Computed values

Within PBEsol on rescaled r2SCAN geometries, a freestanding 1.93 nm (0001) film of Al3Ir (P63/mmc) (15 atomic planes, both surfaces ending in Al 1.32 Å above the adjacent Al/Ir plane as cut, [11-20] transport direction, at 300 K) (remark: not checked against measurements) is found to have a ballistic conductance per width (Fermi level shifted by -0.2 eV) of 9.09 G₀/nm, a ballistic conductance per width (Fermi level shifted by -0.1 eV) of 8.64 G₀/nm, a ballistic conductance per width (Fermi level shifted by +0.1 eV) of 8.87 G₀/nm and a ballistic conductance per width (Fermi level shifted by +0.2 eV) of 9.13 G₀/nm.